3-hexyne adsorbed on Si(100)-(2×1), with one OH and one H on each dimer, and every OH on the same side of the row, coverage 0.85 per nm², intact by r2SCAN+rVV10 (remark: at best metastable, as a reacted form is lower in r2SCAN+rVV10) → net Bader charge of the adsorbate 0.06 e, VL shift upon adsorption -0.37 eV
gas-phase bond fission of AlFI2 yielding AlFI + I by CCSD(T)//ωB97X-D3(BJ) (remark: not checked against measurements) → BDE at 0 K 3.38 eV
polar Pca2₁ phase of Hf0.5Zr0.5O2 with 6.25 cat.% Si, clamped to the polar phase's (111) plane at 0% biaxial strain, in its own lowest orientation, one quasi-random Hf15Zr15Si2O64 cell by r2SCAN+rVV10 → volume per cation 33.43 Å3, in-plane film stress, averaged over the two in-plane directions (tensile > 0) -0.7 GPa
wurtzite AlN (P63mc), N on Al's site, net spin 1 μB at charge -1 and 2 μB at charge -2 by r2SCAN + one-dimensional multiphonon theory with HSE06 coupling (remark: the carrier changes its orbital on the way; one vibration describes it poorly; such values missed their lab check badly, and real capture can be far faster) → σn (direct multiphonon, 300 K, q = -1) 2e-19 cm²
dissociative electron attachment to gas-phase ZrO2 yielding O⁻ and ZrO by ωB97M-V//ωB97X-D3(BJ) (remark: not checked against measurements; a ground state's spin is unsure; spin-contaminated) → thermochemical threshold at 0 K 4.92 eV
conversion of adsorbed CCHO and adsorbed oxygen into adsorbed CCO and adsorbed OH on Ru(10-11) by harmonic transition-state theory on optB88-vdW//rev-vdW-DF2 (remark: the same calculation in rev-vdW-DF2 missed its lab check on barriers) → log10(kf/s⁻¹) at 200 °C, per site at unit coverages -1.6, log10(kf/s⁻¹) at 300 °C, per site at unit coverages 1.2, log10(kf/s⁻¹) at 400 °C, per site at unit coverages 3.2, log₁₀(k_−1/s⁻¹), reverse step, per site with θ = 1 for each reacting adsorbate, T = 300 °C 1.6
the gas-phase silylation IrCl3 + SiH4 → Ir(SiH3)Cl2 + HCl by PW6B95-D3(BJ)//ωB97X-D3(BJ) (remark: not checked against measurements; strong spin-orbit coupling is left out) → ΔHTS (T = 298 K, triplet, step 1/2, rel. to separated reactants) -89.7 kJ/mol
amorphous InGaZnO4 (cooled at 3 K/ps), O atom (bonded to 2 In, 1 Ga and 1 Zn; 3.16 Å from the defect) at an O vacancy holding two H (charge +2; as one H on metal and a hydroxyl; the missing O was bonded to 2 In and 1 Ga; nearest metals Ga at 1.9 Å, In at 2.0 Å, In at 2.3 Å, Ga at 3.3 Å and Zn at 3.6 Å) by LAK on r2SCAN geometries (remark: such values missed their lab check; a learned potential made the glass) → ¹⁷O quadrupolar coupling constant C_Q 2.54 MHz
corundum-type Ga2O3, vacant O lattice site, neutral, 1e20 defects/cm³, averaged over directions by HSE06 (partly with r2SCAN force constants) + T-matrix and Boltzmann transport (remark: the same calculation in r2SCAN missed its lab check; may not be converged in the phonon mesh; the change in the bonds probably reaches beyond the atoms calculated; a lower structure may have been missed; this charge state may not be the stable one) → κL reduction at 300 K 13 %, thermal resistivity increment ΔW (300 K) 10 m K/kW
cleavage of the TiCl2(OH)–OH bond in gas-phase TiCl2(OH)2 by ωB97M-V//ωB97X-D3(BJ) (remark: not checked against measurements) → BDE at 0 K 4.21 eV
one NO molecule on free-standing pristine hexagonal bilayer SiO2 by HSE06-D3(BJ) on r2SCAN+rVV10 geometries (remark: r2SCAN+rVV10 missed its lab check on the few such cases measured; partly strain, at r2SCAN+rVV10's lattice constant) → saddle-point energy for passage through the sheet, referenced to the gas phase 0.63 eV, barrier to pass through the sheet from its deepest physisorption well 0.74 eV, barrier height from the potential well within the aperture to the top of the permeation energy profile 0.57 eV
pair of neutral Ar and Y atoms in vacuum, lowest electronic state found, relative to the separate atoms by scalar-relativistic CCSD(T) (remark: not checked against measurements) → E_int at R = 1.4 Å 32.75 eV, E_int at R = 1.5 Å 23.21 eV, E_int at R = 1.6 Å 16.43 eV, E_int at R = 1.8 Å 8.149 eV, E_int at R = 2 Å 3.996 eV, E_int at R = 2.2 Å 2.054 eV